Simulation summary

## Pb2Cu2Ce (space group I4/mmm, No. 139)
MACE-MPA-0 (machine-learned potential) results
average volume per atom: 23.3 Å3/atom

## TlRhRuTi (space group F-43m, No. 216)
DFT (PBEsol) results
average volume per atom: 15.6 Å3/atom